Simulation summary

At the HSE12s level, SrBaAgBi (F-43m) (on the lattice of SrCaAgBi) (remark: doubtful: the gap is so narrow that the bands may be crossed or inverted) shows a calculated electronic band gap of 0.0 eV. According to DFT (r2SCAN), NiY<sub>2</sub>Zn (P4/mmm, #123) has an E<sub>f</sub> of -0.4 eV atom⁻¹. At the DFT (PBEsol) level, AlIn<sub>3</sub>Mg<sub>2</sub>O<sub>8</sub> (R-3m, #166) shows an E<sub>f</sub> of -2.2 eV atom⁻¹. According to DFT (r2SCAN), Ag<sub>2</sub>BeGeO<sub>4</sub> (I-4, #82) has an electron effective mass m* of 0.32 m₀. According to DFT (r2SCAN), FeB-type BMn (+1% isotropic strain within the (100) plane) has a magnetization M of 1.0 Bohr magnetons per atom. Measurements on unstrained BMn (Pnma) find a saturation moment per atom of 0.96 μB (extrapolated to 0 K). At the BEEF-vdW level, CuIn₂AsSe₂ (I4̄m2) (biaxially strained by +3% in the (001) plane, cell otherwise fixed) (remark: without LO-TO splitting) shows a top zone-centre optical mode of 190 cm-1. At the r2SCAN+rVV10 level, Sr2YScPt4Zn2 (C222) shows a cell volume per atom of 22 A^3/atom. According to rVV10, AsCHf<sub>2</sub> (R3m, #160) has a cell volume per atom of 16 A^3/atom. At the PET-OMat-S (machine-learned potential) level, Co<sub>4</sub>MgSe<sub>3</sub>Te<sub>2</sub> (P1, #1) shows a softest optical mode frequency at q = 0 (negative if unstable) of 51.46 cm-1. According to PET-OMat-S (machine-learned potential), As<sub>2</sub>Cr (C2/m, #12) (+4.5% [001] uniaxial strain) has a cell volume per atom of 16 A^3/atom. According to r2SCAN+rVV10, GaMn (Cmcm, #63) (under +3.6% shear between [100] and [010]) has a density of states N(E) averaged over approximately E<sub>F</sub> ± 0.2 eV of 0.536 states/eV per atom, a mean magnitude of the group velocity on the Fermi surface of 5.155 10⁵ m/s, a degree of spin polarisation around E<sub>F</sub> of -46.35 %, a highest spin moment of any atom of 3.514 Bohr magnetons, a strain energy per atom of 2.143 meV atom⁻¹ and a stress in shear of 1.298 GPa. At the r2SCAN+D4 level, La<sub>4</sub>O<sub>4</sub>STe (Cmmm, #65) shows a softest optical mode frequency at q = 0 (negative if unstable) of 53.60 cm-1, an ε<sub>∞</sub> (isotropic average) of 5.668 and a zero-frequency electronic refractive index (directional average) of 2.381.